First-principles data

| Formula | System | Theory | Remark | ΔE_mix vs. isostructural 2D CrSe₂ and 2D PtSe₂ [meV/atom] |
|---|---|---|---|---|
| CrPt₃Se₈ | 2D slab | DFT (PBE) | not the ground state; doubtful: the cell and its end members may not have kept one structure | 48.04 |